r2SCAN+rVV10 and r2SCAN run on SrSiAs2 in I-42d (remark: signs depend on the cell's orientation) finished: d14 = 14.6 pC/N, d36 = 109 pC/N
r²SCAN run on Yb4OCl6 in P6_3mc (remark: signs depend on the cell's orientation) finished: d15 = 2.9 pC/N, d31 = 0.9 pC/N, d33 = -2.1 pC/N
r2SCAN+rVV10 and r2SCAN run on ordered Sn0.5Si0.5Se2 in P-42c (remark: signs depend on the cell's orientation) finished: d14 = 2.8 pC/N, d36 = 13.0 pC/N
r2SCAN+rVV10 and r2SCAN run on Zn2SnSe4 in I-4 (remark: signs depend on the cell's orientation) finished: d14 = -4.8 pC/N, d15 = 2.8 pC/N, d31 = 1.7 pC/N, d36 = -4.8 pC/N
r²SCAN run on Cu2CdGeSeS3 in Cm (remark: signs depend on the cell's orientation) finished: d31 = 1.2 pC/N, d32 = -1.8 pC/N, d33 = 1.2 pC/N, d35 = 0.1 pC/N
r2SCAN+U and HSE06 run on InAlVF6 in P312 (remark: signs depend on the cell's orientation) finished: d14 = 0.7 pC/N, d22 = -3.6 pC/N
r²SCAN run on MgZnS2 in Pmn21 (remark: signs depend on the cell's orientation) finished: d15 = 6.1 pC/N, d24 = 6.8 pC/N, d31 = 2.4 pC/N, d32 = 3.6 pC/N, d33 = -6.2 pC/N
r2SCAN+rVV10 and r2SCAN run on KLaGeS4 in P2_1 (remark: signs depend on the cell's orientation) finished: d14 = -0.9 pC/N, d16 = -2.6 pC/N, d21 = 1.3 pC/N, d22 = 15.6 pC/N, d23 = -6.2 pC/N, d25 = -1.4 pC/N
r²SCAN run on BeCdSn2P4 in I-4 (remark: signs depend on the cell's orientation) finished: d14 = 0.1 pC/N, d15 = 0.1 pC/N, d31 = 0.4 pC/N, d36 = 0.3 pC/N
r²SCAN run on Y3AlO6 in Cmc21 (remark: signs depend on the cell's orientation) finished: d15 = 5.6 pC/N, d24 = 2.3 pC/N, d31 = -0.2 pC/N, d32 = -2.0 pC/N, d33 = 1.3 pC/N
r2SCAN+rVV10 and r2SCAN run on ErAgTe2 in P-42_1m (remark: signs depend on the cell's orientation) finished: d14 = -3.5 pC/N, d36 = -13.8 pC/N
r²SCAN run on La3AuGeS7 in P6_3 (remark: signs depend on the cell's orientation) finished: d14 = -2.5 pC/N, d15 = -6.6 pC/N, d31 = -5.5 pC/N, d33 = 9.4 pC/N
r2SCAN+rVV10 and r2SCAN run on ordered CdTe0.75Se0.25 in P-43m (remark: signs depend on the cell's orientation) finished: d14 = -5.6 pC/N
r²SCAN run on tetragonal SiS2 in I-42d (remark: signs depend on the cell's orientation) finished: d14 = 0.3 pC/N, d36 = 9.0 pC/N
r2SCAN+U run on Mg2Mo3O8 in P63mc (remark: signs depend on the cell's orientation) finished: d15 = 6.5 pC/N, d31 = 0.4 pC/N, d33 = -0.4 pC/N
r²SCAN run on CaHPO4 in P1 (remark: signs depend on the cell's orientation) finished: d11 = 0.8 pC/N, d12 = -0.2 pC/N, d13 = -0.7 pC/N, d14 = 0.6 pC/N, d15 = 0.8 pC/N, d16 = -0.6 pC/N
r²SCAN run on Ti2Pt2InSb in I-42d (remark: signs depend on the cell's orientation) finished: d14 = 7.7 pC/N, d36 = 7.8 pC/N
r²SCAN run on Cd5(BO3)3Cl in Cm (remark: signs depend on the cell's orientation) finished: d31 = 6.7 pC/N, d32 = 16.3 pC/N, d33 = -15.8 pC/N, d35 = -12.3 pC/N
r2SCAN and HSE06 run on AlCr5Se8 in F-43m (remark: signs depend on the cell's orientation) finished: d14 = -2.0 pC/N
r2SCAN+U and HSE06 run on grattarolaite (Fe3O3(PO4)) (remark: signs depend on the cell's orientation) finished: d15 = 3.8 pC/N, d22 = 5.1 pC/N, d31 = 1.7 pC/N, d33 = -0.2 pC/N
r2SCAN+rVV10 and r2SCAN run on PtS2 in P6_3mc (remark: signs depend on the cell's orientation) finished: d15 = 10.4 pC/N, d31 = -0.2 pC/N, d33 = 5.7 pC/N
r²SCAN run on Ag2In2GeS6 in Cc (remark: signs depend on the cell's orientation) finished: d11 = 2.4 pC/N, d12 = -2.2 pC/N, d13 = -1.4 pC/N, d15 = 0.5 pC/N, d24 = 6.1 pC/N, d26 = -6.1 pC/N
r²SCAN run on BiGeSbO6 in P312 (remark: signs depend on the cell's orientation) finished: d14 = 2.2 pC/N, d22 = -2.0 pC/N
r2SCAN+rVV10 and r2SCAN run on In2Te2Se in Cc (remark: signs depend on the cell's orientation) finished: d31 = -0.9 pC/N, d32 = -4.2 pC/N, d33 = 1.9 pC/N, d35 = -4.2 pC/N
r²SCAN run on GaAl2(PO4)3 in C2 (remark: signs depend on the cell's orientation) finished: d34 = -0.3 pC/N, d36 = 0.0 pC/N
r²SCAN run on CaAl2O4 in P2_1 (remark: signs depend on the cell's orientation) finished: d14 = -0.9 pC/N, d16 = -4.0 pC/N, d21 = 2.3 pC/N, d22 = -7.1 pC/N, d23 = -0.9 pC/N, d25 = 0.6 pC/N
r²SCAN run on SrCa2(TeO3)3 in P2_1 (remark: signs depend on the cell's orientation) finished: d14 = 2.2 pC/N, d16 = -5.6 pC/N, d21 = -5.7 pC/N, d22 = 2.3 pC/N, d23 = 0.2 pC/N, d25 = 2.2 pC/N
r2SCAN+rVV10 and r2SCAN run on Al2TeS2 in I4_1md (remark: signs depend on the cell's orientation) finished: d15 = -4.1 pC/N, d31 = -2.4 pC/N, d33 = 3.4 pC/N
r2SCAN+rVV10 and r2SCAN run on Ba2Sr2BiSbO in I4mm (remark: signs depend on the cell's orientation) finished: d15 = 1.1 pC/N, d31 = -3.7 pC/N, d33 = 17.6 pC/N
r²SCAN run on YScIn2O6 in R3 (remark: signs depend on the cell's orientation) finished: d11 = -1.9 pC/N, d14 = 1.0 pC/N, d15 = 0.3 pC/N, d22 = 0.3 pC/N, d31 = -0.6 pC/N, d33 = -0.7 pC/N
r²SCAN run on Zn2SnO4 in P4122 (remark: signs depend on the cell's orientation) finished: d14 = 0.7 pC/N
r2SCAN+rVV10 and r2SCAN run on SrSn3Se4 in Pm (remark: signs depend on the cell's orientation) finished: d31 = -10.4 pC/N, d32 = 4.0 pC/N, d33 = -16.3 pC/N, d35 = 49.7 pC/N